crystal  space group  case  functional  remark  result
the reaction Ru(EtCp)* + H* → Ru* + EtCpH* on Ru(0001)  -  EtCpH: 1-ethylcyclopentadiene  rev-vdW-DF2  this method puts whole depositions too far uphill  ΔrE for separately adsorbed species 0.73 eV
first-order saddle point on the gas-phase potential energy surface for Si(OCH3)3(CH2CH2CH3) + SiH(OSiH3)3 → SiH(OCH3)2(CH2CH2CH3) + Si(OCH3)(OSiH3)3  -  singlet path; second reactant: a molecular model of a hydride; surface modeled: silica  ωB97X-D3(BJ)  -  Si-O distance (breaking bond) 1.97 Å; Si-O Mayer bond order (breaking bond) 0.46; Si-H distance (breaking bond) 1.83 Å; Si-H Mayer bond order (breaking bond) 0.29; r_Si–H (forming bond) 1.60 Å; Mayer bond order of the forming Si-H bond 0.59
alpha-quartz SiO2  P3221, #154  S_O–O_i, charge 0, C1 symmetry, atom: the defect's O, with 1 Si and 1 S as neighbours  DFT-r2SCAN  -  highest local vibrational mode (LVM) frequency with only this atom allowed to move 824 cm^-1; Einstein wavenumber along the intermediate principal axis (all other atoms fixed) 579 cm^-1; Einstein wavenumber along the softest principal axis (all other atoms fixed) 267 cm^-1
Si  -  Tc_i defect, charge -1, spin 1, about Td symmetry, nucleus: Tc with 10 Si at 2.44 to 2.72 Å, part of the defect and with the most spin  r²SCAN on HSE06 geometries  not checked against measurements; sensitive to the k-mesh  quadrupole coupling eQVzz/h of ⁹⁹Tc 0.00 MHz
AlAs  -  W_Al defect, +1 charge state with 2 unpaired e⁻  PBEsol (partly with r²SCAN force constants) + T-matrix  not checked against measurements; the defect's scattering is probably a little low; a weak resonance can come from the cell's size; leaves out scattering by the defect's spin or reorientation  frequency of resonant phonon scattering 1.7 THz
amorphous HfO2 with 6.7 OH per nm²  -  reaction Ru(chd)(CO)3 → Ru(chd)(CO)2* + CO (Ru(chd)(CO)3 = tricarbonyl(1,3-cyclohexadiene)ruthenium), 1.19 nm² cell  r²SCAN+rVV10  one patch of a glass that a learned potential made  dTS(Ru–O) of the bond formed in the reaction 2.72 Å; dTS(Ru–C) of the bond cleaved in the reaction 2.59 Å; TS imaginary frequency (lower bound) 97 cm^-1; zero-point energy difference between the transition state and the separated reactants -0.02 eV
the gas-phase dissociative electron attachment e⁻ + Hf(vinyl)(OMe)3 → Hf(vinyl)(OMe)2⁻ + OCH3  -  -  PBE0-D3(BJ)//ωB97X-D3(BJ)  not checked against measurements  thermochemical threshold at 0 K 4.86 eV
Sn-doped GaAs (F-43m, 6.9×10²⁰ cm⁻³, 3.12% of Ga sites substituted)  -  regularly spaced neutral dopants, constrained to the pristine r2SCAN cell, no SO coupling  DFT-r2SCAN  not checked against measurements  VBM shift upon doping, with host-core alignment -0.043 eV; retained spectral weight at the valence band maximum (VBM) 100 %; atom-projected weight of Sn at the valence band edge EV 0.8 %; ΔE_CBM (doped minus undoped, host cores aligned) -0.074 eV; unfolded weight at the conduction band edge Ec 95 %; Sn share of the CB edge 3.7 %
tetragonal rutile SnO2  -  W_Sn defect, net charge +2 e  r²SCAN + T-matrix  not checked against measurements; the defect's scattering is probably a little low; a weak resonance can come from the cell's size; the change in the bonds probably reaches beyond the atoms calculated  frequency of resonant phonon scattering 2.2 THz
single gas-phase pair of neutral Be and Zn atoms  -  minimum-energy electronic state among those found  scalar-relativistic r²SCAN  -  HOMO energy at 0.35 Å -6.44 eV; HOMO energy at 0.4 Å -6.32 eV; HOMO energy at 0.45 Å -6.21 eV; HOMO energy at 0.5 Å -6.14 eV; HOMO energy at 0.6 Å -5.70 eV; HOMO energy at 0.7 Å -5.28 eV
Ir  Fm-3m, #225  Ga_Ir defect  r²SCAN + defect scattering theory  -  residual resistivity per atomic percent in the dilute limit 3.94 μΩ cm per at.%
amorphous InGaZnO4 of low density (4.75 g/cm³)  -  24 In atoms, defect-free, quenched sample 4  HSE06 on r²SCAN geometries  such values missed their lab check, which had only other elements; a learned potential made the glass  all-site mean magnitude of C_Q (e²qQ/h) for ¹¹⁵In 245 MHz; ¹¹⁵In QCC C_Q (mean magnitude over the 4 atoms with an oxygen coordination number of 4) 274 MHz; ¹¹⁵In QCC C_Q (mean magnitude over the 19 atoms with an oxygen coordination number of 5) 243 MHz
non-crystalline In-Zn oxide of metal composition In:Zn = 1:3  -  O atom (bonded to 1 In and 3 Zn; 3.79 Å from the defect) at an O vacancy (charge +2; the missing O was bonded to 2 In and 2 Zn; nearest metals In at 1.6 Å, Zn at 2.8 Å, In at 2.8 Å, Zn at 3.2 Å and Zn at 3.2 Å)  HSE06 on r²SCAN geometries  such values missed their lab check; a learned potential made the glass; includes a lasting rearrangement of the glass  ¹⁷O quadrupole coupling constant (C_Q) -1.79 MHz
gas-phase dissociative ionization e⁻ + MoO(Me-amd) → Mo(Me-amd)⁺ + O + 2 e⁻  -  Me-amd: N,N'-dimethylacetamidinato  r²SCAN-D4//ωB97X-D3(BJ)  not checked against measurements  thermochemical threshold at 0 K 12.51 eV
initially bare Cu(110), after adsorbing 8.4 F per nm²  -  removal of one surface atom as CuF(g), 0.72 nm² cell  RPBE//r²SCAN+rVV10  not checked against measurements; an upper bound  removal energy at the easiest site found, with any ligands taken from the surface 2.41 eV
a-InGaZnO (In:Ga:Zn = 1:1:4)  -  O atom (neighbours Zn at 1.98 Å (which has 4 O), Zn at 1.99 Å (4 O), In at 2.19 Å (5 O), In at 2.40 Å (6 O); 2.53 Å from the defect) at interstitial H (charge -1; as H on metal; nearest metals In at 1.8 Å, In at 2.0 Å, Zn at 3.0 Å, Zn at 3.0 Å and Zn at 3.2 Å)  r²SCAN ΔSCF  not checked against measurements; a learned potential made the glass; usually not the lowest form at this charge; includes a lasting rearrangement of the glass; without the cell's charged background, about 0.2 eV higher per unit of positive charge  ΔBE(O 1s) relative to the O mean in the defect-free film -0.74 eV
W(NtBu)2(NMe2)2 adsorbed on hydroxylated anatase TiO2(001), with 4.7 terminal OH per nm²  -  associative (non-dissociative) adsorption at 0.39 nm⁻²  rev-vdW-DF2//r²SCAN+rVV10  not checked against measurements; the real surface's reconstruction is left out  Ead (negative values indicate attraction to the surface) -1.21 eV
an isolated pair of neutral Kr and La atoms  -  lowest electronic state found, head-on collision, by centre-of-mass energy  scalar-relativistic LDA  not checked against measurements  internuclear separation at closest approach for E = 1 eV 2.446 Å; internuclear separation at closest approach for E = 3 eV 2.200 Å; internuclear separation at closest approach for E = 10 eV 1.889 Å; internuclear separation at closest approach for E = 30 eV 1.587 Å; internuclear separation at closest approach for E = 100 eV 1.250 Å; internuclear separation at closest approach for E = 300 eV 0.953 Å
m-Hf0.5Zr0.5O2 (110) slab in vacuum (P21/c, 8 cation layers)  -  hafnium planes alternating with zirconium planes, each surface carrying 1 NH in place of 1 O per 38 Å² cell  r²SCAN on r²SCAN+rVV10 geometries  not checked against measurements  surface energy (mean of both faces, relative to the crystal and free NH3 and H2O at 0 K) 2.08 J/m2; energy with respect to the bulk monoclinic (P21/c) phase and isolated NH3 and H2O molecules at 0 K 620.8 meV per cation; parent-crystal ΔE vs. bulk monoclinic (P21/c) 0.3 meV per cation; ΔE per O → NH substitution vs. the bare slab (NH3 in, H2O out, negative if favorable) 1.208 eV
bare TiN (100) substrate  -  C atom (bonded to 2 C and O, and to Ti of the surface) of intact adsorbed acetylacetone (enol), adsorption density 0.86 nm⁻²  r²SCAN+rVV10  -  minimum C–C bond length 1.48 Å; longest C–C bond length 1.52 Å; bond distance R(C–O) 1.49 Å; r(C_ads–Ti_surf) 2.27 Å; z − z(top heavy atom of the adsorbate-free surface) 2.1 Å
transition state of the gas-phase abstraction Ru(C2H5)Cp(CO)2 + OH → Ru(C2H4)Cp(CO)2 + H2O  -  doublet-state reaction  ωB97X-D3(BJ)  -  C-H distance (breaking bond) 1.17 Å; C-H Mayer bond order (breaking bond) 0.78; r_O–H (forming bond) 1.46 Å; Mayer bond order of the forming O-H bond 0.27
non-crystalline In-Zn oxide of metal composition In:Zn = 5:1  -  metal with a share of the trapped electrons at interstitial H (charge -1; with two electrons trapped on metals)  LAK on r²SCAN geometries  such values missed their lab check, which had only other elements; a learned potential made the glass; most sites may ionize in a larger cell; most sites include a lasting rearrangement of the glass; most sites are probably less stable than at charge +1  average absolute ¹¹⁵In quadrupole coupling constant C_Q for the 6 sites where In is bonded to 5 O 241 MHz
one Br atom filling a monovacancy 2.5 Å beneath the Mo(111) surface  -  -  RPBE on rescaled rev-vdW-DF2 geometries  the same calculation in rev-vdW-DF2 missed its lab check on pure metals  substitution energy of Br for Mo (Br referenced to gas-phase HBr minus ½ H2, Mo to solid Mo) 4.79 eV; segregation energy E_seg with respect to the same type of site at a depth of 5.2 Å (negative if this site is favoured) 0.29 eV
electron-induced dipolar dissociation of gaseous TaF5(NH3) into F⁻ and TaF4(NH3)⁺  -  -  ωB97M-V//ωB97X-D3(BJ)  not checked against measurements  thermochemical threshold at 0 K 9.43 eV